K2PtH4 [P42/mnm] | DFT-HSE06 | theoretical VBM–CBM gap: 4.44 eV
orthorhombic GeS [Pnma] | DFT-HSE06 | theoretical VBM–CBM gap: 1.69 eV; vs expt.: band gap 1.8 eV (300 K)